Calculated properties

1. Ag4Al3 (R3m), (11-20) surface, 4.4 Å film: GGA-PBEsol surface energy 1.17 J/m2
2. trigonal SnGeSi₁₀ (P3m1): BLYP calculated gap between filled and empty levels 0.114 eV
3. monoclinic Mo₂Sn₂S₇Te (Cm): r2SCAN meta-GGA density of states within about 0.4 eV of the Fermi level 0.377 states/eV per atom
4. trigonal Sn₄HfSe₁₀ (P3̄m1), tellurium substituting for selenium (TeSe) (site 3 of 5), 1 in 30: DD-RSH-CAM calculated widest gap near the Fermi level 1.247 eV, calculated gap between filled and empty levels 1.247 eV
5. orthorhombic SrO₂ (Immm), (100) facet, 10.5 Å film: optB88-vdW ionization energy 3.39 eV
6. tetragonal NiCo₂Mo (I4̄m2): HSE06 hybrid DFT calculated band gap 0.00 eV
7. rhombohedral PbIn₂Br₆ (R3), mercury substituting for indium (HgIn) (site 1 of 2), 1 in 8: AM05 net spin moment of the cell 0.997 μB, largest spin moment on one atom 0.105 μB
8. SrCaF2 (R-3m), (11-20) surface, 12.3 Å film: r²SCAN+SOC density of states within about 0.2 eV of the Fermi level 0.264 states/eV per atom